Calculated properties

compound & system & method & remark & energy change on reactant adsorption (adsorbed minus separated) [eV] \\
\hline
(101)-oriented alpha-cristobalite SiO$_{2}$ with a silanol number of 4.9 OH/nm2 (all single silanols) & reaction O-Ga(NMe2)2* + NH3 → O-Ga(NH2)(NMe2)* + HNMe2 (co-reactant's ligand exchange; following O-H* + Ga(NMe2)3 → O-Ga(NMe2)2* + HNMe2; the grafted Ga is bonded to one O and one OH of the surface), computational cell spanning 1.63 nm^2 & HSE06-D3(BJ)//r2SCAN+rVV10 with a CCSD(T) cluster correction & not checked against measurements; includes a rearrangement of the surface & -0.85 \\